DFT results

BaCaHf2O6 (space group I4mm) by r2SCAN meta-GGA → conduction-band effective mass 0.61 m_e
orthorhombic Li$_{5}$PS$_{4}$Cl$_{2}$ (space group Amm2, orthorhombic), -1.5% [010] uniaxial strain by rev-vdW-DF2 → conduction-band effective mass 1.26 m_e